| Formula | Space group | Functional | Result |
|---|---|---|---|
| NbHfKN3 | #129 | r2SCAN | E_form -1.24 eV/atom |
| (221) Zr8O2N3 surface | #12 | r2SCAN | work function 3.63 eV |
| PtNiMg2 | #225 | r2SCAN | D_calc 8.55 g/cc; ΔE vs. competing phases 46 meV per atom; cohesive energy 3.97 eV/atom; DOS at the Fermi level 0.34 per eV per atom |
| (001) ScTe3 surface | #11 | r2SCAN+D4 | work function 5.19 eV |